Task: estimate the DFT (r2SCAN) result for YNiCu11 (space group C2/m).
Answer: real part of the dielectric function at 633 nm -11 and imaginary part of the dielectric function at 633 nm 16

Q: What does DFT (r2SCAN) give for TiPt6Ga (space group P4/mmm) (remark: metallic, and in good metals electrons carry most of the heat)?
A: The K/μ is 2.71, the P-wave velocity VP is 4.54 km/s, the vt is 2.26 km/s, the average sound velocity is 2.53 km/s, the TD is 306 K and the minimum lattice contribution to the thermal conductivity is 0.83 W/(m·K).

Task: estimate the DFT (r2SCAN) result for V2RhGa (space group I4/mmm).
Answer: 4p orbital population per Ga atom (occupied states) 2.5 and occupied Ga 4p band center relative to the Fermi level -3.47 eV

Task: estimate the r2SCAN+rVV10 result for Sc3BrCl7 (space group Cm).
Answer: magnetic moment per atom 0.1 Bohr magnetons per atom

Q: What does r2SCAN+rVV10 give for Y8ZnGe3Te4 (space group R-3m)?
A: The absolute value of the spin moment μS at the Zn site (SOC included) is 0.29 Bohr magnetons.

Task: estimate the r2SCAN shifted to the HSE06 gap result for NaLaMgWO6 (space group C2/m).
Answer: energy at which direct absorption first reaches 1 per micrometre 4.87 eV, calculated E_onset − Eg 0.25 eV, energy at which direct absorption first reaches 10 per micrometre 5.22 eV, α_direct at λ = 589 nm 0.00 per μm and theoretical maximum power conversion efficiency of a 0.5 μm thick solar cell from direct absorption 0.0 %

Q: What does DFT (r2SCAN) give for ScAuZn4 (space group P6/mmm)?
A: The EFG Vzz (Sc) is -3.17 ×10²¹ V/m², the asymmetry parameter η of the Sc EFG tensor is 0.00, the magnitude of the Sc quadrupole coupling constant is 16.9 MHz, the position of the highest-frequency peak in the scandium NQR spectrum is 3.62 MHz, the EFG Vzz (Zn) is 4.39 ×10²¹ V/m² and the asymmetry parameter η of the Zn EFG tensor is 0.00.

Task: estimate the DFT (r2SCAN) result for Ca3ScZr2As6 (space group C2/m).
Answer: calculated band-gap energy 0.0 eV

Task: estimate the r2SCAN+rVV10 result for SnVS3 (space group Pnma).
Answer: 5s orbital population per Sn atom (occupied states) 1.7, occupied Sn 5s band center relative to the Fermi level -5.64 eV, 5p orbital population per Sn atom (occupied states) 1.8, 3d orbital population per V atom (occupied states) 3.7, occupied V 3d band center relative to the Fermi level -2.16 eV and 3p orbital population per S atom (occupied states) 4.6

Task: estimate the DFT (r2SCAN) result for HfTiO4 (space group P1).
Answer: splitting of the top two valence bands 0.04 eV

Q: What does DFT (r2SCAN) give for Ba3Sr2Al5Sn (space group P-6m2)?
A: The intensity reflection coefficient at 450 nm is 47 %, the intensity reflection coefficient at 550 nm is 52 %, the intensity reflection coefficient at 633 nm is 54 % and the intensity reflection coefficient at 650 nm is 54 %.

Q: What does r2SCAN+rVV10 give for VS2I2 (space group P-1)?
A: The magnetic moment per atom is 0.0 Bohr magnetons per atom.

Task: estimate the r2SCAN+U result for Ca3Fe2W2O12 (space group R3m).
Answer: E_hull 119 meV atom⁻¹ and density 5.61 g cm⁻³

Task: estimate the DFT (r2SCAN) result for Sc4Pt3 (space group R-3m).
Answer: plasma frequency 2.99 eV, r.m.s. Fermi speed 3.76 ×10⁵ m/s, λ × ρ0 22.2 ×10⁻¹⁶ Ω m², lowest free-carrier plasma energy 2.90 eV, largest principal plasma frequency 3.03 eV and product of resistivity and electron mean free path along the most favourable axis 21.6 ×10⁻¹⁶ Ω m²

Task: estimate the r2SCAN+rVV10 result for La3Bi2Sb (space group Immm).
Answer: volume per atom 36 Å³/atom

Task: estimate the r2SCAN+rVV10 result for damaraite (Pb3O2(OH)Cl).
Answer: valence band DOS mass 4.4 m0, 300 K effective density of valence-band states NV 2.3e+20 cm⁻³ and splitting of the top two valence bands 0.00 eV

Task: estimate the hybrid DFT (HSE06) result for Th2O(AsO3)(AsO4) (space group Cm).
Answer: calculated minimum direct energy gap 4.89 eV, calculated fundamental gap including spin–orbit effects 4.69 eV and calculated minimum direct band gap with spin-orbit coupling 4.85 eV

Task: estimate the DFT (r2SCAN) result for YNi2Ga3 (space group P6/mmm).
Answer: ρλ product along the least favorable axis 28.8 ×10⁻¹⁶ Ω m²

Task: estimate the r2SCAN+U result for Er2Cu(SO4)2(TeO3)2 (space group P-1).
Answer: mean Er Bader volume 12.5 Å3, mean Cu Bader volume 8.8 Å3, mean Te Bader volume 17.8 Å3, mean S Bader volume 3.5 Å3 and mean O Bader volume 14.2 Å3

Q: What does DFT (r2SCAN) give for the 119Sn nuclear gamma resonance (NGR) spectrum of SrPt2GaSn (space group P21/m)?
A: The Sn IS vs. CaSnO3 or SnO2 is 1.69 mm/s, the ΔEQ(Sn) is -0.35 mm/s, the EFG Vzz (Sn) is 4.21 ×10²¹ V/m² and the asymmetry parameter η of the Sn EFG tensor is 0.19.

Q: What does DFT (r2SCAN) give for Ca2Ni3IrGa4 (space group P-4m2)?
A: The average Bader charge of Ca is 1.41 e, the average Bader charge of Ni is -0.59 e, the average Bader charge of Ir is -1.23 e and the average Bader charge of Ga is 0.04 e.

Q: What does r2SCAN+U give for BaCuO2 (space group P63/mmc)?
A: The largest sphere-integrated spin magnetic moment is 0.44 Bohr magnetons.

Task: estimate the DFT (r2SCAN) result for La2MgAg4Al3 (space group P-4m2).
Answer: magnitude of the Mg quadrupole coupling constant 4.40 MHz and position of the highest-frequency peak in the magnesium NQR spectrum 1.32 MHz

Task: estimate the DFT (r2SCAN) result for CaY2Pt2 (space group P4/mbm).
Answer: imaginary part of the interband dielectric function at 3 eV 10 and imaginary part of the interband dielectric function at 5 eV 7.1